DFT results

LAK on r2SCAN geometries predicts that an O atom (neighbours Ga at 1.88 Å (which has 4 O), Ga at 1.88 Å (4 O), Ga at 1.92 Å (3 O); 2.96 Å from the defect) at an O vacancy holding one H (charge 0; as H on metal; the missing O was bonded to 2 Ga and 1 Zn; nearest metals Ga at 1.6 Å, Ga at 1.8 Å, Zn at 2.2 Å, Ga at 2.9 Å and Ga at 3.1 Å) in amorphous Ga-Zn oxide (Ga:Zn = 5:1) (remark: a learned potential made the glass; it may ionize in a larger cell; this form is never the stable one in HSE06) has an integrated s spin density within the atom's PAW sphere of 0.007 electrons and a p contribution to the atom's net spin in its projector augmented-wave (PAW) sphere of 0.058 electrons.
r2SCAN on HSE06 geometries gives a La substitutional on Zr in baddeleyite (ZrO2) (charge 0, spin 1/2, about C1 symmetry) (remark: a lower, rearranged state exists) a net spin magnetization summed over all La sites of 0.02 electrons, a net spin magnetization summed over all O sites of 1.00 electrons and a net spin magnetization summed over all Zr sites of -0.03 electrons.
HISS + transition-state theory with a kT/h prefactor predicts that O vacancy in the vicinity of the a-InGaZnO4/a-SiO2 interface (model no. 2) (3.4 Å into the amorphous InGaZnO4 from interface 2, total charge +1, reaction: H in the O vacancy → the vacancy + H on a nearby anion) (remark: one path at one site in one model; an end point may not be fully relaxed; not checked against measurements) has a log10(k_forward [s⁻¹]), ZPE included, at 125 °C of -7.2, a log10(k_forward [s⁻¹]), ZPE included, at 400 °C of 1.2, a log10(k_rev/s⁻¹) with zero-point energy correction at 125 °C of -3.4 and a log10(k_rev/s⁻¹) with zero-point energy correction at 400 °C of 3.5.
rev-vdW-DF2//r2SCAN+rVV10 predicts that the reaction Si-H* + Si2Cl6 → Si-Cl* + SiH(SiCl3)Cl2 on silicon (100) surface, 2×1 dimer reconstruction, with one hydrogen atom on each dimer atom (1.18 nm² cell) (remark: not checked against measurements) has a reaction energy before product desorption, relative to the separated reactants of -0.38 eV, a reaction energy from the separated reactants to the separated products of -0.01 eV and an energy of desorption of the volatile product of 0.37 eV.
r2SCAN+rVV10 gives one CO molecule in SiO2 (amorphous, low density) (at one cell's bottleneck, in a ring of 9 Si and 9 O atoms, centred 2.6 Å from the nearest atom of the undisturbed glass, closest contact C to O 2.75 Å, at the transition state) (remark: the glass is a bond-switching model) a molecular Bader charge of 0.00 e, a molecular bond distance d_mol of 1.136 Å, a Δr_max of the host atoms of 0.18 Å and a ΔE_strain of the amorphous host of 0.05 eV.
HSE06 on r2SCAN geometries predicts that an In atom (bonded to 5 O and 1 H; to 6 O without the defect; 1.99 Å from the defect) at an O vacancy holding one H (charge +1; as H on metal; the missing O was bonded to 2 In and 2 Ga; nearest metals Ga at 2.0 Å, In at 2.1 Å, Ga at 2.3 Å, In at 2.7 Å and Ga at 3.3 Å) in amorphous oxide of In and Ga in the atomic ratio 3:1 (remark: such values missed their lab check, which had only other elements; a learned potential made the glass) has an indium-115 quadrupolar coupling C_Q of -180 MHz.
HSE06 on r2SCAN+rVV10 geometries predicts that polar orthorhombic (Pca21) ZrO2 with Co on 3.12% of the cation sites and compensating vacancies on 1.56% of the O sites (stress-free, one quasi-random Zr31CoO63 cell, uniform polarization reversal with oxygen crossing the cation planes, through Pbcm) (remark: not checked against measurements) has a barrier height for polarization switching of 155.6 meV per formula unit.
r2SCAN+rVV10 on rev-vdW-DF2 geometries predicts that an ordered monolayer of the aminosilane C6H17NSi (O-H* + R-SiMe2(NMe2) → O-SiMe2R* + HNMe2, R = ethyl) on hydroxylated (0001) surface of α-Al2O3 with a bridging OH coverage of 15.3 per nm² (3.41 molecules per nm², 2 per cell) (remark: not checked against measurements) has a reaction energy per molecule relative to the uncoated surface and gas-phase molecules (negative = favorable) of 0.11 eV.
optB88-vdW//rev-vdW-DF2 predicts that the reaction TiCpCl3* → TiCl3* + (Cp)* on Al-terminated γ-TiAl(110) (remark: the same calculation in rev-vdW-DF2 missed its lab check; DFT didn't follow the whole path; the saddle is mainly another motion than the bond's breaking) has an activation energy (E_a) relative to the adsorbed reactant state of 1.12 eV and an E_TS − E(gas-phase reactant) of 0.04 eV.
HSE06 on r2SCAN geometries predicts that an O atom (bonded to 2 Ga and 2 Zn; 2.79 Å from the defect) at interstitial H (charge +1; as a hydroxyl; nearest metals Ga at 2.3 Å, Zn at 2.5 Å, In at 2.6 Å, In at 2.9 Å and Ga at 2.9 Å) in amorphous 1:3:6 indium-gallium-zinc oxide (remark: such values missed their lab check; a learned potential made the glass) has a ¹⁷O C_Q of 3.10 MHz.
r2SCAN-D4//ωB97X-D3(BJ) predicts that the gas-phase dissociative electron attachment e⁻ + As(iPr)Cl2 → As(iPr)Cl⁻ + Cl (remark: not checked against measurements) has a 0 K thermochemical limit for the reaction of 2.11 eV.
HSE06 ΔSCF gives an O atom (bonded to 1 W at 1.88 Å, 1 Ga at 1.94 Å and 1 Zn at 1.96 Å; bonded to the added W; 1.8 Å into the amorphous InGa3Zn2O8 from the interface) at W on Ga's site with added H (charge +4; 2.8 Å into the amorphous InGa3Zn2O8 from the interface) in a stack of a-Al2O3/a-InGa3Zn2O8 stack (remark: atoms' shifts narrowly missed their lab check; one small model of the interface; includes a wider rearrangement of the stack; a lower structure may be missing) an O 1s XPS peak shift toward higher binding energy from the average position inside the amorphous InGa3Zn2O8 before the defect is introduced of 2.23 eV.
GGA-PBEsol predicts that wurtzite Al0.75Sc0.25N co-doped with Be on 2.08% of cation sites and O on 2.08% of anion sites (stress-free, one quasi-random Al35Sc12BeN47O cell) has a static dielectric tensor component ε_11 = ε_22 at constant strain (3 ∥ c) of 9.53 and a static relative permittivity ε_r along c at constant strain of 12.84.
DD-PBE0 gives an interstitial O2 molecule in amorphous In-Ga-Zn oxide (In:Ga:Zn = 2:1:3) (at a site beside a void where it rests at charge 0 as a triplet O2 molecule, with O bonded to Zn at 2.15 Å, and O bonded to no metal) (remark: a learned potential made the glass; not checked against measurements, and a related check on crystals missed; one site in one model) an effective correlation energy U_eff of 0.74 eV.
r²SCAN gives the tetragonal P42/nmc phase of HfO2 with Gd (12.5% of cation sites) and Ce (6.25% of cation sites), charge-balanced by vacancies on 3.12% of the O sublattice (stress-free, one quasi-random Hf26Gd4Ce2O62 cell) (remark: not checked against measurements; the tetragonal cell is distorted, and is tetragonal only on average) an orientationally averaged ε_∞ of 4.80.
r²SCAN predicts that an In atom (bonded to 5 O; 2.67 Å from the defect) at interstitial H (charge +1; as a hydroxyl; nearest metals Zn at 2.2 Å, In at 2.6 Å, In at 2.7 Å, In at 2.8 Å and In at 2.9 Å) in amorphous 10:1:1 indium-gallium-zinc oxide (remark: such values missed their lab check, which had only other elements; a learned potential made the glass) has an indium-115 quadrupolar coupling C_Q of -140 MHz and an EFG asymmetry parameter η of 0.70.
r²SCAN gives an O vacancy in amorphous In-Ga-Zn oxide (In:Ga:Zn = 2:1:2) (mean over O sites bonded to 1 In + 3 Zn) (remark: a learned potential made the glass; not checked against measurements) an energy relative to the mean O site, charge state +2 of -0.20 eV.
HISS + transition-state theory with r2SCAN prefactors predicts that H interstitial in an amorphous In-Ga mixed oxide (In:Ga = 1:5 by moles of metal) (180-atom sample no. 2) (remark: a learned potential made the glass; the activation energy is too high, to judge by measurements) has an activation energy for defect diffusion (charge +1, 100–400 °C) of 1.22 eV and a log10 of the diffusion pre-exponential factor D_0 in cm²/s, charge state +1, 100 to 400 °C of -2.6.
r2SCAN-D4//ωB97X-D3(BJ) gives gaseous NiF(dmamp) (name: (1-dimethylamino-2-methyl-2-propoxo)fluoronickel) (remark: the singlet is spin-contaminated, so the true gap may differ much) a singlet–triplet electronic energy gap (E_S − E_T) of 0.41 eV.
r2SCAN+rVV10 predicts that Hf0.5Zr0.5O2, tetragonal, S.G. P42/nmc, 6.25% of cation sites occupied by C (stress-free, one quasi-random Hf15Zr15C2O64 cell) (remark: this method missed its lab check; the tetragonal cell is distorted, and is tetragonal only on average) has a relative energy with respect to the ferroelectric Pca2_1 phase of 14.2 meV per formula unit.
CCSD(T)//PBE0-D3(BJ) gives the gas-phase reaction AlH3(PH3) → AlH3 + PH3 a bond dissociation enthalpy at 298 K of 55.3 kJ/mol.
HSE06 on r2SCAN+rVV10 geometries predicts that Sc dopant on the Hf site at the 180° (100) domain wall in orthorhombic Pca2_1 Hf0.5Zr0.5O2 (with the tetragonal pattern reversed and the polar layers in register, cations ordered in planes that alternate along c, charge -1, defect at (0, 0, 0) of the non-polar parent's cell, one defect per 51 Å² of wall) (remark: not checked against measurements; uncorrected for its images' field, which can attract the wall) has a binding energy of the defect to the domain wall, positive for attraction of 0.073 eV and an abs(ΔE) between the two domains of 0.007 eV.
r2SCAN + Landauer transport gives Ta substituting for Co at the Σ11 (113)[1-10] symmetric tilt grain boundary in fluorite CoSi2 (1.07 solute atoms per nm²) (remark: this method missed its lab check on pure metals' clean boundaries; may not be converged) a RA_doped − RA_clean of 0.39 fΩ m², a RA product of 2.37 fΩ m², a mean electron reflection probability of 65.5 % and a Landauer conductance per unit area of 0.2762 ×10¹⁵ S/m².
rev-vdW-DF2 predicts that SiH2Cl* dissociation to SiH2* + Cl* over Si-terminated HfSi(210) (lattice constants b < c < a) (remark: not checked against measurements) has a ΔE_r (each adsorbed species calculated separately) of -0.41 eV.
RPBE//rev-vdW-DF2 gives c-CH2CH2CHCHCH/Ni(111) (remark: the same calculation in rev-vdW-DF2 missed its lab check) a formation energy referenced to gas-phase CH4 and H2 of 5.96 eV.
rev-vdW-DF2 predicts that the reaction Hf(N(CH3)2)2(NH)* → Hf(N(CH3)2)2* + NH* on Hf/N-terminated HfN(100) (remark: this method missed its lab check; the program warned about an electronic state) has an activation energy (E_a) relative to the adsorbed reactant state of 2.02 eV.
r²SCAN predicts that a Zn atom (bonded to 4 O at 1.90 to 2.22 Å) in amorphous oxide of Ga and Zn in the atomic ratio 1:1 (defect-free, quenched sample 2) (remark: such values missed their lab check; a learned potential made the glass; the sign means little, as η is near 1) has a ⁶⁷Zn quadrupole coupling C_Q (eQV_zz/h) of 28.6 MHz and an EFG asymmetry parameter η of 0.98.
vdW-DF2 predicts that EtSH adsorbed on θ-TaN(0001), with a full layer of NH in the places of the next N (coverage 1.12 per nm², intact) (remark: not checked against measurements; an idealized termination) has a binding energy to the surface (negative if bound) of -0.37 eV.
HISS + transition-state theory with r2SCAN prefactors gives O vacancy in amorphous In–Zn–O with a cation ratio In:Zn of 2:1 (168-atom sample no. 2) (remark: a learned potential made the glass; not checked against measurements; the highest saddle's energy is only estimated) a base-10 logarithm of the defect diffusivity in cm²/s at 100 °C in the +2 charge state of -17.9, a base-10 logarithm of the defect diffusivity in cm²/s at 200 °C in the +2 charge state of -14.1, a base-10 logarithm of the defect diffusivity in cm²/s at 300 °C in the +2 charge state of -11.6 and a base-10 logarithm of the defect diffusivity in cm²/s at 400 °C in the +2 charge state of -9.9.
DFT-LDA predicts that rutile-structured TiO2 with 2 yttrium substituted for titanium and 1 missing oxygen atom per 8 formula units (lowest arrangement found, (101) film clamped to the lattice of IrO2, space group P1, the ideal rutile cell's axes) (remark: the same calculation in PBEsol on the r2SCAN+rVV10 structure missed its lab check; the rutile cell is partly reconstructed) has an optical dielectric constant ε_opt (E ∥ a) of 5.79, an ε_∞ (E ∥ b) of 5.73 and an ε_∞ (E ∥ c) of 6.13.
RPBE//rev-vdW-DF2 gives the Rh(C2H5)* ⟶ Rh* + C2H5* dissociation on the mixed Al/Rh-terminated (110) facet of RhAl (remark: this method puts whole depositions too far uphill) a ΔE_r (each adsorbed species calculated separately) of 0.48 eV.
HSE gives a Cu substitutional on Ti in anatase TiO2 (I41/amd, tetragonal) (in its lowest form at each charge) (remark: the supercell may bias an open shell's anisotropy; not checked against measurements) a ΔE_f (q = -1, E_F = E_VBM) at a hydrostatic volume change ΔV/V_0 = -1.5% of -16 meV, a change in defect formation energy at -2% biaxial strain in the (001) plane for charge state -1, with the Fermi level at the VBM of 140 meV and a change in defect formation energy at -1% strain under uniaxial stress along [100], charge state -1, Fermi level at the VBM of 30 meV.